Crystal, Symmetry, Theory, Remark, Highest zone-center phonon frequency [cm-1]
ZrPtGa, P6_3/mmc, MACE-MPA-0 (machine-learned potential), without LO-TO splitting, 217
Co2AlNi2, C2/m, PBEsol, without LO-TO splitting, 372